Computed values

[DFT-r2SCAN] WSeTe, neutral W vacancy in a sheet, 36-atom cell, from the pure elements: formation energy = 4.14 eV
[DFT (LDA)] MoReS4 (space group C2/m), sheet, 1 monolayer: work function = 4.74 eV
[PBE+D3(BJ)] BrNNb (space group P3m1): formation energy = -0.74 eV/atom
[SCAN] Co3O4 (space group I41/amd), Ni substitutional on Co (6-fold site), 1 out of 12 (remark: doubtful: a reported test of magnetic order or of stability may not show what is said of it): net spin moment of the cell = 11 μB
[DFT (LDA)] ordered Ta0.5Nb0.5C (space group R-3m), (11-20) slab, film thickness 6.2 Å: mean distance to the nearest neighbour = 2.102 Å, distance between the film's outermost nuclei = 4.662 Å, shortest distance between two atoms = 2.050 Å
[DFT-r2SCAN] wurtzite GaP, (10-10) slab, film thickness 10.1 Å: electron affinity = 3.76 eV; vs experiment: GaP (zincblende, F-43m): electron affinity 3.8 eV (298 K)
[MACE-MPA-0 (machine-learned potential)] ordered Sn0.5Si0.5O2 (space group Cmmm), Ga substitutional on Sn, +2% biaxial strain in the (001) plane ({001} in the parent tetragonal cell), 1/4 doping: substitution energy = -0.18 eV
[PW91] B27 SiTi: density of states within about 0.2 eV of the Fermi level = 0.300 states/eV per atom